At the HSE06-D3(BJ)//r²SCAN+rVV10 level, the reaction Cu* + 2 Cl* + 2 CH3OH(g) → Cu vacancy + Cu(OCH3)2(g) + 2 HCl(g) at a top Cu atom (originally bonded to 4 Cl) on (001) surface of CuCl₂ (in-plane supercell area: 1.67 nm2) (remark: r2SCAN+rVV10 missed its lab check on which materials etch; a lower magnetic state may exist; its electronic state is in doubt) shows an overall reaction energy per atom removed of 5.30 eV.

At the DFT-r2SCAN level, Hf₀.₅Zr₀.₅O₂:Ca (3.12 cat%) in the monoclinic P21/c phase with compensating V_O on 1.56% of sites (epitaxially strained to the (111) plane of the polar phase at -1% biaxial strain, in its own lowest-energy orientation, single Zr₁₆Hf₁₅CaO₆₃ SQS) (remark: not checked against measurements; the monoclinic phase is strongly distorted) shows a shortest edge of the pseudocubic cell of 5.076 Å, a middle edge of the pseudocubic cell of 5.180 Å and a longest edge of the pseudocubic cell of 5.395 Å.

At the scalar-relativistic PBE0 level, a single gas-phase pair of neutral Cr and Ag atoms (collision: head-on, energy: CM frame, electronic state: lowest found) (remark: not checked against measurements) shows a distance of closest approach (at 1000 eV) of 0.603 Å and a distance of closest approach (at 3000 eV) of 0.4212 Å.

At the DFT-r2SCAN level, the bcc Mo(110)/Mo(110) interface with 12.5 × 10¹⁴ B atoms/cm² between the two sides (stacking from bottom to top, close-packed rows parallel) (remark: an idealized interface) shows a net Bader charge per area of the B of -10.5 e/nm².

At the RPBE//rev-vdW-DF2 level, the formation of SiBrI* and an adsorbed bromine atom from SiBr₂I* on silicon-terminated C49-type TiSi₂(021) (Miller indices for a < c < b) (remark: not checked against measurements; the surface itself rearranges; a bond is so stretched that an adsorbate may be little more than its pieces) shows a reaction energy (each species adsorbed separately) of -0.71 eV.

At the r²SCAN on r²SCAN+rVV10 geometries level, 2H-WSe₂ (space group P63/mmc) with Nb replacing 3.12% of the W atoms (5.0×10²⁰ cm⁻³) (layered bulk, neutral dopants in a periodic supercell, undoped r2SCAN+rVV10 lattice parameters, without SOC) (remark: not checked against measurements) shows a theoretical band gap of the undoped host of 1.136 eV.

According to PBE0-D3(BJ)//ωB97X-D3(BJ), the gas-phase dissociative electron attachment e⁻ + TaH2F → TaHF + H⁻ (remark: not checked against measurements; a ground state's spin is unsure) has a thermochemical threshold energy at 0 K of 2.62 eV.

At the optB88-vdW//rev-vdW-DF2 level, the reaction Cu(hfac)(vtms)* → Cu(hfac)* + vtms* on Al-terminated θ-CuAl2(001) precovered with 15.9 Al per nm² (1.83 nm² cell, hfac: hexafluoroacetylacetonate, vtms: vinyltrimethylsilane, SiC5H12) (remark: the same calculation in rev-vdW-DF2 missed its lab check on clean surfaces' barriers; the surface itself rearranges; only an estimate, as no saddle converged; the clean surface's value is doubtful; further bonds break past the saddle; it binds differently on the clean surface) shows an energy of the transition state less that on the clean surface, both relative to the gas of -0.23 eV.

At the r²SCAN on r²SCAN+rVV10 geometries level, a free-standing rutile (P42/mnm) GeO₂(110) slab with 6 cation layers (clean surface) (remark: not checked against measurements) shows a surface energy (mean of both faces) of 1.19 J/m², an energy relative to the bulk rutile (P42/mnm) phase of 220.8 meV per cation and a magnitude of the difference between its faces' vacuum levels of 0.00 eV.

At the ωB97M-V/C-PCM//B3LYP-D4 level, the aqueous cleavage of the Si-O bond of SiF3-OSi(OH)3 (a cluster model of SiO2) by H2PO4⁻ (3 further explicit waters, etchant at 1 mol/L, associative path) (remark: this method missed its lab check; no saddle was found, so a constrained structure stands in for it) shows a Gibbs energy of the first transition state relative to the separated reactants (Si-O forms, 25 °C) of -4.0 kJ/mol.

At the ωB97M-V//r²SCAN+rVV10 level, the reaction C3H8(g) → CH(CH3)2* + H* (dissociative adsorption) at two neighbouring top atoms (bare Si and bare Si) on 4H-SiC(0001) with all other sites capped by H (0.98 nm² simulation cell) (remark: r2SCAN+rVV10 missed its lab check on barriers; a higher saddle may lie on the way; a spin crossing wasn't calculated) shows an activation barrier (from the adsorbed state) of 0.63 eV, a reverse barrier of 3.26 eV and an overall barrier (largest rise from any state to a later one) of 0.63 eV.

According to r²SCAN-D4//PBE0-D3(BJ), the gas-phase reaction SnH3Me → SnH2 + CH4 (remark: not checked against measurements) has a reaction enthalpy at 298 K of 60.2 kJ/mol.

At the DFT-r2SCAN level, a substitutional sulfur impurity at the oxygen site (S_{O}) in alpha-quartz silica (lowest-energy configuration for each charge state) (remark: not checked against measurements) shows a relaxation volume (charge 0) of 20.0 Å³, a slope of the formation energy with tensile biaxial strain in the (001) plane (charge 0) of -87 meV/%, a slope of the formation energy with tensile strain under uniaxial stress along [100] (charge 0, minimum over orientations) of -61 meV/% and a slope of the formation energy with tensile strain under uniaxial stress along [100] (charge 0, maximum over orientations) of -22 meV/%.

At the rev-vdW-DF2//r²SCAN+rVV10 level, the reaction PH3(g) → PH2* + H* (dissociative adsorption) at the two atoms of one dimer (bare Si and bare Si) on otherwise bromine-terminated Si(001) 2x1 surface (2.36 nm² simulation cell) (remark: not checked against measurements) shows an adsorption energy before reaction (negative if bound) of -1.33 eV and a reaction energy (from the separated reactants to the product) of -2.25 eV.

According to DFT (LDA), La+Ta co-substituted HfO₂ with the tetragonal P42/nmc structure (cation-site fractions: 6.25% La, 6.25% Ta) (epitaxially strained to the (001) plane of the polar phase at -2% biaxial strain, in its own lowest-energy orientation, single Hf₂₈La₂Ta₂O₆₄ SQS) (remark: the same calculation in r2SCAN+rVV10 missed its lab check; the tetragonal cell is distorted, and is tetragonal only on average) has a mean static permittivity (at fixed strain) of 31.2, a static permittivity normal to the film (at fixed strain, with its fourfold axis along the film's normal) of 20.2, a lowest principal static permittivity (at fixed strain) of 20.1, a middle principal static permittivity (at fixed strain) of 34.5 and a highest principal static permittivity (at fixed strain) of 38.9.

At the transition-state theory on RPBE//r²SCAN+rVV10 level, the reaction SiH2Cl2(g) → SiHCl2* + H* (dissociative adsorption) at neighbouring atoms of two dimers in one row (bare Ge and bare Ge) on clean Ge(001)-2×1 (2.56 nm² cell) (remark: r2SCAN+rVV10 missed its lab check on barriers) shows a log10 of the rate of crossing the barrier in s⁻¹ (from the gas at 1 Torr, per free site, 300 °C) of -5.1, a log10 of the rate of crossing the barrier in s⁻¹ (from the gas at 1 Torr, per free site, 400 °C) of -4.2 and a log10 of the rate of crossing the barrier in s⁻¹ (from the gas at 1 Torr, per free site, 500 °C) of -3.5.

According to DFT (LDA), an antiparallel ZrSe₂ bilayer undergoing an interlayer translation from the AbC AcB to the AbC BaC registry (anion sites in capitals, lowest plane first, at a biaxial strain of -4%) (remark: not checked against measurements; rough, as the gap is nearly or fully closed) has a change in the electrostatic potential step (vacuum above minus below) of -73.4 mV, a switchable 2D polarization (half the magnitude of the change in the vertical dipole per area) of 0.325 pC/m, a sliding barrier of 11.39 meV per unit cell, a sliding barrier per area of 1.037 meV/Å² and a peak interlayer shear stress of 253 MPa.

According to HSE06 ΔSCF on r²SCAN+rVV10 geometries, a surface Hf atom (bonded to 6 O, and to I of the adsorbate; 3.3 Å below the adsorbate-free surface's top heavy atom) beside intact adsorbed EtI on amorphous HfO₂ with 6.7 OH groups/nm² (adsorbate coverage of 0.84 per nm²) (remark: its lab check passed, but had no case like this; one small patch, and a learned potential made the glass; less sure for a transition metal in a compound) has a core-level Hf 4f7/2 binding-energy shift (relative to the substrate's own line) of 0.25 eV.

According to transition-state theory on r²SCAN+rVV10, the reaction C4H9S* + H2 → BuSH + H* at a full inhibitor layer of butanethiol (bound by BuSH + OH* → C4H9S* + H2O; 4.1 per nm²) on amorphous WO₃ with 4.1 × 10¹⁴ OH/cm² (model of W native oxide) (surface cell area 1.46 nm², p = 10 Pa) (remark: this method missed its lab check on layers' densities and losses; one patch of a glass that a learned potential made) has a log10 of the reverse rate constant in s⁻¹ (250 °C) of 7.2 and a log10 of the reaction probability per collision (250 °C) of -16.6.

According to r²SCAN+rVV10, the reaction SiH4(g) → SiH3* + H* (dissociative adsorption; SiH3 goes to the As atom and H to the Ga atom) at the two atoms of one dimer (bare Ga and bare As) on clean GaAs(001)-c(4×4)α (the dimer is the middle one of its block, 1.28 nm² cell) has a length of the new Si-As bond in the product of 2.36 Å and a length of the new H-Ga bond in the product of 1.55 Å.

At the unimolecular rate theory on PBE0-D3(BJ) level, gaseous cyclo[CH(CH3)CH2CH2CH2CH2CH2] (10 Pa in 100 Pa of N2) (remark: the same calculation in ωB97M-V missed its lab check on main-group rates; faster routes may be missing) shows a log10 of an upper bound on the total one-step unimolecular decomposition rate in s⁻¹ (100 °C) of -30.9, a log10 of an upper bound on the total one-step unimolecular decomposition rate in s⁻¹ (200 °C) of -20.3, a log10 of an upper bound on the total one-step unimolecular decomposition rate in s⁻¹ (300 °C) of -13.3, a log10 of an upper bound on the total one-step unimolecular decomposition rate in s⁻¹ (400 °C) of -8.5 and a temperature at which an upper bound on the total one-step unimolecular decomposition rate reaches 0.01 s⁻¹ of 605 °C.

According to transition-state theory on r²SCAN-D4//PBE0-D3(BJ), the gas-phase reaction Sc(OMe)3 + H2O → Sc(OH)(OMe)2 + MeOH (remark: not checked against measurements; the saddle lies below the separated products; the reactants first form a complex; the barrier from the reactants' complex may be much higher) has a log10 of the rate per molecule in s⁻¹ under 100 Pa of the co-reactant (200 °C) of 6.8.

At the DFT-r2SCAN level, In2O3 (Ia-3) with Nb on 3.12% of the In sites (9.5×10²⁰ cm⁻³) (periodic array of neutral dopants, site beside 6 O, at the undoped r2SCAN lattice, site symmetry 2, no spin-orbit coupling) (remark: the same calculation in HSE06 missed its lab check; another form is close in energy, and other methods may prefer it) shows a rise of the absorption edge (undoped host with as many electrons in rigid bands) of 1.716 eV, an optical effective mass (undoped host with as many electrons in rigid bands) of 0.463 m_e and a unscreened plasma energy (undoped host with as many electrons in rigid bands) of 2.38 eV.

At the HSE06 on r²SCAN geometries level, an O atom (bonded to 3 In and 1 Zn; 3.55 Å from the defect) at interstitial H (charge -1; as a hydroxyl; nearest metals In at 2.5 Å, Zn at 2.7 Å, In at 2.7 Å, In at 2.8 Å and In at 3.1 Å) in amorphous In-Ga-Zn oxide (In:Ga:Zn = 3:1:1) (remark: such values missed their lab check; a learned potential made the glass; it may ionize in a larger cell; metals trap two of the electrons, and in HSE06 such forms are almost never as stable as charge +1; includes a lasting rearrangement of the glass) shows a quadrupole coupling C_Q of ¹⁷O of 2.90 MHz.

At the DFT-r2SCAN level, the Σ3 (552)/(112)[1-10] asymmetric tilt grain boundary in fcc Al shows a radius of the largest interstitial hole, to the nearest nucleus of 2.14 Å.

According to ωB97M-V/C-PCM//B3LYP-D4, aqueous-phase Si–Si bond scission by water (aided by NH₃) in the Si(OH)₃-SiH₃ cluster model of Si (explicit solvation by 3 further H2O, 1 mol dm⁻³ etchant, by an associative mechanism) (remark: this method missed its lab check; the change with temperature is unreliable) has a log10 of the Eyring rate per bond in s⁻¹ (80 °C, 1 mol/L of etchant) of 1.2.

According to RPBE, Cu substituting for Al at the Σ3 (111)[1-10] symmetric tilt grain boundary in CsCl-type RuAl (one solute atom per 0.62 nm²) (remark: not checked against measurements; the fracture surfaces are metastable) has a Rice-Wang change in the work of separation per solute atom (negative if embrittling) (solute at its most stable site on either fracture surface) of -0.31 eV.

According to RPBE, a Si dangling bond (backed by two Si and one Ge, a model of the Pb1 centre) near the interface of SiO₂/Si₀.₇₅Ge₀.₂₅(001) interface with the Si₀.₇₅Ge₀.₂₅ strained to Si (1.0 Å into the Si0.75Ge0.25 from interface 1, total charge 0, reaction: Si-H + HF → Si-F + H2) (remark: one path at one site in one model; the products have a lower arrangement; not checked against measurements) has a reverse barrier of 1.22 eV.

According to RPBE-D3//r²SCAN+rVV10, Zr(NEtMe)4 adsorbed on fluorinated monoclinic ZrO2(-111), with 18.0 F per nm² (coverage 0.75 per nm², intact) (remark: not checked against measurements; the surface is metastable, as it has a lower form; a bond of the surface opens) has an adsorption energy (negative if bound) of -2.33 eV.

At the harmonic transition-state theory on optB88-vdW//rev-vdW-DF2 level, the surface reaction TaCl₅(ads) + SiH₃(ads) → TaCl₄(ads) + SiH₃Cl(ads) on Si-terminated TaSi₂(101̄2) (remark: the same calculation in rev-vdW-DF2 missed its lab check on barriers; the barrier may be far too high, as the path may not begin at the reactant's lowest pose; further bonds break past the saddle) shows a log10 of the forward rate constant in s⁻¹ (200 °C, per site at unit coverages) of 3.0, a log10 of the forward rate constant in s⁻¹ (300 °C, per site at unit coverages) of 4.8, a log10 of the forward rate constant in s⁻¹ (400 °C, per site at unit coverages) of 6.0 and a log10 of the backward rate constant in s⁻¹ (300 °C, per site at unit coverages) of 5.9.

According to DFT-r2SCAN, Agᵢ diffusion in tungsten carbide (No. 187) has a Bader charge of Ag (at the transition state) of -0.22 e, a magnetic moment of Ag (at the transition state) of 0.0 μB, a relaxation volume (at the transition state) of 21.3 Å³, a shortest Ag-C distance (at the transition state) of 1.98 Å and a shortest Ag-W distance (at the transition state) of 2.28 Å.

According to PBE0-D3(BJ)//ωB97X-D3(BJ), the gas-phase dissociative electron attachment e⁻ + SbI2 → SbI⁻ + I (remark: not checked against measurements) has a thermochemical threshold energy at 0 K of 0.49 eV.